Calculated properties

ordered In0.25Ga0.75Se0.75S0.25 [P3m1], under an applied pressure of 4 GPa
functional: PBE+D3(BJ)
change in volume: -9.159 %

ordered Ca0.5Sr0.5SnO3 [P4/mmm], under an applied pressure of 6 GPa
functional: DFT (PBEsol)
change in volume: -3.396 %

Sn2ZnO3 [P4/nmm], under an applied pressure of 2 GPa
functional: r²SCAN+D3(BJ)
change in volume: -4.166 %

ordered Ba0.5Sr0.5ZrO3 [P4/mmm], under an applied pressure of 1.5 GPa
functional: DFT (r2SCAN)
change in volume: -0.885 %

SnCdS2 [P4mm], under an applied pressure of 1 GPa
functional: rev-vdW-DF2
change in volume: -4.257 %

GdYN2 [P-6m2], under an applied pressure of 10 GPa
functional: DFT (PBEsol)
change in volume: -6.326 %

Sr2NbZrO6 [P4/mmm], under an applied pressure of 15 GPa
functional: DFT (PBEsol)
change in volume: -7.082 %

A7 Sb, under an applied pressure of 6 GPa
functional: DFT (PBE)
change in volume: -11.58 %

Sr2RhO4 [I4/mmm], at 6 GPa
functional: DFT (PBE)
change in volume: -4.253 %

Co3NiSi8 [R-3m], under an applied pressure of 10 GPa
functional: DFT (PBE)
change in volume: -4.969 %

HfSnO4 [P-4m2], under an applied pressure of 10 GPa
functional: DFT (PBEsol)
change in volume: -4.860 %

ZnAl2GeO6 [P-6m2], at 3 GPa
functional: r²SCAN+D3(BJ)
change in volume: -2.288 %

Rh3Cu3Al2 [R-3m], under an applied pressure of 4 GPa
functional: DFT (PBE)
change in volume: -2.586 %

SrAgOF [P4/nmm], under an applied pressure of 4 GPa
functional: DFT (PBE)
change in volume: -4.926 %

LiZn3B [P6/mmm], under an applied pressure of 12 GPa
functional: DFT (PBE)
change in volume: -12.57 %

Sr3Hf2SnO9 [P4/mmm], under an applied pressure of 7.5 GPa
functional: DFT (r2SCAN)
change in volume: -3.846 %

RbPbI2Br [P4/mmm], under an applied pressure of 3 GPa
functional: DFT (PBEsol)
change in volume: -11.44 %

ordered Mg0.5Zn0.5O [P3m1], under an applied pressure of 5 GPa
functional: DFT (PBE)
change in volume: -3.710 %

SnCd2Se2Te [P3m1], at 3 GPa
functional: DFT (PBEsol)
change in volume: -4.322 %

Cs4TiSnCl12 [P4/mmm], under an applied pressure of 2 GPa
functional: DFT (PBEsol)
change in volume: -10.93 %

InGaO3 [R-3], at 8 GPa
functional: DFT (PBEsol)
change in volume: -3.845 %

BiFeO3 [R3m], under an applied pressure of 12 GPa
functional: DFT (PBEsol)
change in volume: -9.602 %

ordered In0.25Ga0.75Se0.5S0.5 [P3m1], under an applied pressure of 3 GPa
functional: PBE+D3(BJ)
change in volume: -7.164 %

chalcopyrite CuGaSe2, under an applied pressure of 3 GPa
functional: DFT (PBE)
change in volume: -4.409 %